First-principles data

hybrid DFT (HSE06) predicts that F on the S site in silver cadmium indium sulfide (AgCdInS<sub>3</sub>) in Cm, monoclinic (site 2a at 0.5 0 0.25) has a transition level ε(+/0) measured from the VBM of 1.23 eV and a transition level ε(+/0) measured down from the CBM of 0.02 eV.

r2SCAN with HSE06 band edges predicts that H at an interstitial site in platinum fluoride (PtF<sub>4</sub>) in Fdd2, orthorhombic has a zero-phonon line for electron capture in charge state +1 of 1.74 eV, a structural relaxation energy after a defect of charge +1 captures an electron of 0.51 eV, a luminescence peak if a centre of charge +1 captures an electron radiatively of 1.23 eV and a luminescence band width at 300 K for capture of an electron by the defect with charge +1 of 0.42 eV.

DFT (r2SCAN) gives a defect pair of a P vacancy defect and O on the P site in indium phosphide (InP) (remark: the host may rearrange around O_P–v_P(+2); at or just beyond a band edge in HSE06) a transition level ε(4+/2+) measured from the VBM of -0.37 eV.

hybrid DFT (HSE06) gives the (110) surface of HfTi2Pd4Sb4 in I-42m (ending in HfPd2Sb2 over Pd, from the bulk band edges) an ionisation energy of 4.89 eV.

r2SCAN+rVV10 gives barium hafnium sulfide (Ba<sub>6</sub>Hf<sub>5</sub>S<sub>16</sub>) in I4/mmm, tetragonal a Hf–S nearest-neighbor distance of 2.47 angstrom and a Ba–S nearest-neighbor distance of 3.10 angstrom.

DFT (r2SCAN) predicts that the (100) face of barium niobium oxide (Ba<sub>2</sub>Nb<sub>2</sub>O<sub>7</sub>) in Cmc2<sub>1</sub>, orthorhombic (Ba<sub>2</sub>Nb<sub>2</sub>O<sub>7</sub> termination above Ba<sub>2</sub>Nb<sub>2</sub>O<sub>7</sub>, from the bulk band edges) has a conduction band minimum below the vacuum level of 2.20 eV.

DFT (r2SCAN) predicts that a neutral Zn vacancy defect in barium zinc gallium silicide (Ba<sub>2</sub>Zn<sub>4</sub>GaSi<sub>3</sub>) in P-4m2, tetragonal (site 2g at 0 0.5 0.63, Zn-rich) (remark: ends as Ga on Zn's site beside a vacancy of Ga) has a ΔE<sub>f</sub> without atomic relaxation of 1.71 eV.

DFT (r2SCAN) gives the (001) face of ytterbium chromium oxide (YbCrO<sub>3</sub>) in Pnma, orthorhombic (2 O termination above O) a surface relaxation Δz of the outer O atoms (relative to the slab center, outward positive) of -0.18 angstrom.

DFT (r2SCAN) gives a neutral Y vacancy in Y4AsSe3 in Pm-3m (site 1a at 0 0 0, Y-rich) a ΔE<sub>f</sub> without atomic relaxation of 0.59 eV.

DFT (r2SCAN) predicts that Mg migration by the interstitial mechanism in Si2N2O (orthorhombic, charge +2) (remark: this method missed its lab check) has a migration barrier along [0 0 1] of 0.62 eV.

DFT (r2SCAN) predicts that the (010) face of Al<sub>5</sub>O<sub>3</sub>N<sub>3</sub> in Pmm2, orthorhombic (AlN termination above AlN and O, from the bulk band edges) has an ionisation energy of 6.12 eV.

DFT (r2SCAN) predicts that the (11-1) surface of Cs3NpO4(OH)2·3H2O in C2/c (ending in H over 2 Cs, CsO2, O, OH, 2 H, O3H, H, H and O2H, from the bulk band edges) has a conduction band minimum below the vacuum level of 3.01 eV.

hybrid DFT (HSE06) gives the (10-10) face of cesium hafnium fluoride (Cs<sub>2</sub>HfF<sub>6</sub>) in P-3m1, trigonal (Cs termination above F, from the bulk band edges) an ionisation energy of 8.82 eV.

hybrid DFT (HSE06) predicts that the (001) face of BaP<sub>4</sub>Te<sub>2</sub> in Pnma, orthorhombic (P termination above P and BaTe, from the bulk band edges) has a conduction band minimum below the vacuum level of 3.55 eV.

DD-RSH-CAM predicts that Cl on the O site in SrZr<sub>6</sub>O<sub>2</sub>F<sub>22</sub> in P6<sub>3</sub>mc, hexagonal (site 2b at 1/3 2/3 0.35) (remark: The perfect crystal gains by a distortion that a defect or a carrier set off in another calculation, so it is probably unstable at 0 K, and these numbers are for the undistorted form) has a transition level ε(+/0) measured from the VBM of 7.80 eV, a transition level ε(+/0) measured down from the CBM of 1.45 eV, a transition level ε(0/-) measured from the VBM of 8.30 eV and a transition level ε(0/-) measured down from the CBM of 0.95 eV.

hybrid DFT (HSE06) gives the (001) surface of CuWO4 in P-1 (ending in half a plane of O over WO2, from the bulk band edges) an ionisation energy of 9.04 eV.